compound	space group	system	functional	remark	result
Si(001)-2×1 with adsorbed H on all spectator sites	-	gain peak (mostly the umbrella of CH3 bonded to Ge) in the infrared difference spectrum (after less before, reacting groups only, field normal to the surface, 20 cm-1 line width) of the step SiH3CH3(g) → SiH3* + CH3* (at the two atoms of one dimer (bare Ge and bare Ge)), 2.4 nm² surface cell	r²SCAN+rVV10	the product may have lower forms	harmonic wavenumber 1229 cm-1
beta-Si3N4	-	Mg-for-Si substitution paired with Si on the N site, charge +1, Cs symmetry, local vibrational mode: the only one, mostly of atoms other than the defect's Si, in a phonon gap	PBEsol at r²SCAN's lattice	its lab check passed, but had no case like this	harmonic wavenumber 784 cm-1
alpha-quartz SiO2	-	B-for-Si substitution paired with a C-for-O substitution, charge +1, C1 symmetry, local vibrational mode: the 3rd highest of 4	DFT-r2SCAN	its lab check passed, but had no case like this	harmonic wavenumber 1308 cm-1; harmonic LVM frequency for ¹⁰B instead of ¹¹B at the defect B site 1333 cm-1; harmonic wavenumber ν̃ with the defect's carbon-12 atom replaced by carbon-13 1305 cm-1
hydroxylated monoclinic HfO2(-111), with 2.3 terminal OH and 2.3 bridging OH per nm²	-	band of the bend of OH bonded to two Hf (the higher in wavenumber of 2 such; 2 modes per cell) at the reacting site before the step OH* + EtSH → SEt* + H2O, 1.3 nm² cell	r²SCAN+rVV10	such values missed their lab check in r2SCAN+rVV10	intensity-weighted band centre (harmonic) 1084 cm-1; harmonic freq. (deuterated, H → D) 786 cm-1
hydroxylated α-Al2O3(0001), with 15.3 bridging OH per nm²	-	band of the O-H stretch of OH bonded to two Al (mixed with the O-H stretch of weakly hydrogen-bonded OH bonded to two Al; one mode per cell) at the reacting site after the step O-H* + SiH2Cl2 → O-SiH2Cl* + HCl, 1.4 nm² cell	r²SCAN+rVV10	such values missed their lab check in r2SCAN+rVV10; the product may have lower forms	harmonic wavenumber 3791 cm-1; harmonic freq. (deuterated, H → D) 2760 cm-1
4H-SiC	P6_3mc, No. 186	Mg-for-Si substitution, 4H polytype, charge -2, C3v symmetry, local vibrational mode: the 2nd highest of 4, mostly of atoms other than the defect's Mg, 2-fold degenerate, in a phonon gap	RPBE at r²SCAN's lattice	its lab check passed, but had no case like this	harmonic wavenumber 698 cm-1
gaseous Ti(O)H⁺	-	singlet, cation of: hydridooxotitanium	ωB97X-D3(BJ)	-	mode 1 harmonic frequency (3 modes sorted low to high) 640 cm-1; mode 2 harmonic frequency (3 modes sorted low to high) 1209 cm-1; mode 3 harmonic frequency (3 modes sorted low to high) 1913 cm-1